DFT results

rev-vdW-DF2 predicts that SrRh2Sn2 (space group I4/mmm) has a formation energy of -0.4 eV/atom. DFT-PBEsol predicts that rhombohedral NPtTi2 (space group #166) (in the unit cell of Ti2RhN) (remark: without LO-TO splitting) has a top zone-centre optical mode of 645 cm^-1. DFT-HSE06 gives NbB4 (space group P63/mmc) a formation energy of -0.2 eV/atom. DFT-PBEsol gives Zn3CdSSe2Te (space group P1) an avg. distance from Cd to its 4 NNs of 2.634 Å. DFT-PBEsol predicts that triclinic Cd3MgSe6Zn2 (space group #1) (remark: doubtful) has an average high-frequency dielectric constant of 7.103 and a long-wavelength refractive index n_∞ averaged over polarisation directions of 2.665. PET-OMAD-S (machine-learned potential) predicts that scheelite-type BaO4W has an elastic tensor component C44 of 26.13 GPa, a ν (Hill average) of 0.321, a longitudinal sound velocity v_l (polycrystalline) of 3.795 km s⁻¹, a transverse sound velocity v_t of the polycrystalline aggregate of 1.950 km s⁻¹ and a θ_D from elastic constants of 255.2 K. WC gives hexagonal AsLiSn (space group #186) a D(E) averaged from about 0.2 eV below to about 0.2 eV above E_F of 0.248 states/eV per atom. DFT-HSE06 gives tetragonal BeCN2 (space group #119) (at a pressure of 2.5 GPa) a computed minimum direct band gap of 5.515 eV. DFT-PBEsol gives orthorhombic CuMoRh (space group #44) a D(E) averaged from about 0.2 eV below to about 0.2 eV above E_F of 0.655 states/eV per atom, an average electron speed at the Fermi level of 4.385 10⁵ m/s, a Voigt–Reuss–Hill shear modulus of 110.8 GPa, an isotropic Young's modulus in the Voigt–Reuss–Hill (VRH) scheme of 290.8 GPa, a ħω_p (directional average) of 5.369 eV and a mean ρ_0 × λ over crystal directions of 8.870 10⁻¹⁶ Ω m². PET-OMAD-S (machine-learned potential) predicts that rhombohedral Hg2MgTe4Zn (space group #160) (remark: without LO-TO splitting) has a top zone-centre optical mode of 259 cm^-1. DFT-HSE06 predicts that cubic IrRh3 (space group #221) (-1.5% uniaxial strain parallel to [001]) has a computed energy gap of 0.0 eV. DFT-r2SCAN gives tetragonal Ga4ScV2 (space group #139) a cell volume per atom of 15 A^3/atom.